Within PET-MAD-S 1.6 (machine-learned potential), PtAg5 (No. 189) is found to have a lowest zone-center optical phonon frequency (negative if imaginary) of 66.80 cm⁻¹.
Within PBEsol, MgHg4STe4 (No. 44) (-1% [001] uniaxial strain) is found to have a lowest zone-center optical phonon frequency (negative if imaginary) of 13.77 cm⁻¹.
Within HSE06, W2Re (Cmmm) is found to have a lowest zone-center optical phonon frequency (negative if imaginary) of 63.30 cm⁻¹.
Lu2Al2GaN5 (No. 166) was studied in HSE06, where its lowest zone-center optical phonon frequency (negative if imaginary) equals 62.19 cm⁻¹.
Within AM05, B8 MgTe (biaxial ε∥ = +1.5%, (11-20) plane) is found to have a lowest zone-center optical phonon frequency (negative if imaginary) of 88.82 cm⁻¹, a relative permittivity εr (electronic contribution, averaged over directions) of 9.050 and an orientationally averaged refractive index in the long-wavelength limit of 3.008.
La5YAu4Ag2 (I4mm) was studied in PBEsol, where its lowest zone-center optical phonon frequency (negative if imaginary) equals 12.35 cm⁻¹.
Within HSE03, SrMgPdGe2 (I-4m2) is found to have a lowest zone-center optical phonon frequency (negative if imaginary) of 86.49 cm⁻¹.
Within SevenNet-l3i5 (machine-learned potential), FeN2 (No. 58) (constrained to the RuN2 lattice) is found to have a lowest zone-center optical phonon frequency (negative if imaginary) of -52.36 cm⁻¹.
Al2B5N6P (No. 160) (biaxial ε∥ = +1.5%, (0001) plane) was studied in PET-OMat-S (machine-learned potential), where its lowest zone-center optical phonon frequency (negative if imaginary) equals 113.5 cm⁻¹.
Si5Ge3Sn2 (No. 160) (P = 4 GPa) was studied in PBEsol, where its lowest zone-center optical phonon frequency (negative if imaginary) equals 34.87 cm⁻¹.
Within PBEsol, Co2RhNi3Mg6 (No. 71) (biaxial ε∥ = -1%, (001) plane) is found to have a lowest zone-center optical phonon frequency (negative if imaginary) of 75.25 cm⁻¹.
Within HISS, Ni2AuZn3 (No. 123) is found to have a lowest zone-center optical phonon frequency (negative if imaginary) of 57.54 cm⁻¹.
Within PBEsol, MgYZn2Ga (I-4m2) (on the lattice of MgYZn2Pb) is found to have a lowest zone-center optical phonon frequency (negative if imaginary) of 66.30 cm⁻¹.
Within r²SCAN, Zr3MoIr2 (No. 65) is found to have a lowest zone-center optical phonon frequency (negative if imaginary) of 97.29 cm⁻¹.
Sc2AsTe (No. 194) (biaxial ε∥ = -1%, (0001) plane) was studied in PET-OMat-S (machine-learned potential), where its lowest zone-center optical phonon frequency (negative if imaginary) equals 78.48 cm⁻¹.
Within PET-OMAD-S (machine-learned potential), L12 PdCu3 (P = 3 GPa) is found to have a lowest zone-center optical phonon frequency (negative if imaginary) of 151.0 cm⁻¹.
B5N3PAs (No. 44) was studied in SG4, where its lowest zone-center optical phonon frequency (negative if imaginary) equals 163.7 cm⁻¹.
Ag10InSn (No. 12) (biaxial ε∥ = +1.5%, (001) plane) was studied in PBEsol, where its lowest zone-center optical phonon frequency (negative if imaginary) equals 42.54 cm⁻¹.
CsNbOBrCl3 (No. 1) (constrained to the CsVOBrCl3 lattice) was studied in PBEsol, where its lowest zone-center optical phonon frequency (negative if imaginary) equals 43.94 cm⁻¹.
K2Li4BiSb (No. 25) was studied in HSE06, where its lowest zone-center optical phonon frequency (negative if imaginary) equals 64.65 cm⁻¹.
BaEu4Ca (No. 123) was studied in r²SCAN, where its lowest zone-center optical phonon frequency (negative if imaginary) equals 24.54 cm⁻¹.
Within HSEsol, W3N (No. 182) is found to have a lowest zone-center optical phonon frequency (negative if imaginary) of 112.9 cm⁻¹.
BaAuF5 (No. 2) was studied in PBEsol, where its lowest zone-center optical phonon frequency (negative if imaginary) equals -46.34 cm⁻¹, its relative permittivity εr (electronic contribution, averaged over directions) equals 2.374 and its orientationally averaged refractive index in the long-wavelength limit equals 1.541.
SrCa2LiN (No. 123) was studied in PBEsol, where its lowest zone-center optical phonon frequency (negative if imaginary) equals 109.7 cm⁻¹, its phonon-induced electrical resistivity parallel to the basal plane at 300 K equals 25.21 μΩ cm, its phonon resistivity ρph parallel to c at T = 300 K equals 22.87 μΩ cm, its dimensionless electron–phonon coupling λel-ph equals 0.226 and its electron mean free path at 300 K equals 7.700 nm.
SrO2 (No. 63) was studied in PBEsol, where its lowest zone-center optical phonon frequency (negative if imaginary) equals 100.9 cm⁻¹.
Rb2TlInO4 (No. 10) was studied in r2SCAN+D3(BJ)-ATM, where its lowest zone-center optical phonon frequency (negative if imaginary) equals 75.25 cm⁻¹, its relative permittivity εr (electronic contribution, averaged over directions) equals 4.196 and its orientationally averaged refractive index in the long-wavelength limit equals 2.049.
Within PBEsol, LiCuGa2Se4 (No. 121) is found to have a lowest zone-center optical phonon frequency (negative if imaginary) of 66.22 cm⁻¹.
Within HSE06, MgAg2SiTe4 (No. 121) is found to have a lowest zone-center optical phonon frequency (negative if imaginary) of 37.45 cm⁻¹.
Within PET-OMat-S (machine-learned potential), Ti2ZnSn (No. 119) is found to have a lowest zone-center optical phonon frequency (negative if imaginary) of 112.6 cm⁻¹.
CsScGeBr6 (No. 149) (shear strain of +4.5% between the [11-20] and [0001] directions) was studied in PBEsol, where its lowest zone-center optical phonon frequency (negative if imaginary) equals 20.95 cm⁻¹, its relative permittivity εr (electronic contribution, averaged over directions) equals 3.680 and its orientationally averaged refractive index in the long-wavelength limit equals 1.918.
Within r²SCAN, Li5Pt (No. 189) is found to have a lowest zone-center optical phonon frequency (negative if imaginary) of 128.6 cm⁻¹.
Within PBEsol, Mo6B3C (Amm2) (-1% biaxial strain in the (001) plane) is found to have a lowest zone-center optical phonon frequency (negative if imaginary) of 137.2 cm⁻¹.